Simulation summary

[DFT-PBE] Pt1 Si1 Ti1 (F-43m), (110) facet, 8.3 Å film: average nearest-neighbor distance = 2.478 Å, film thickness measured between the outermost atomic centers = 6.296 Å, shortest interatomic distance = 2.416 Å
[PBE+D3(BJ)] La1 Lu1 Te6 (Amm2), two-dimensional (2D) nanosheet, 2 layers: average nearest-neighbor distance = 3.105 Å, thickness excluding van der Waals radii = 21.97 Å, mean interlayer distance = 12.77 Å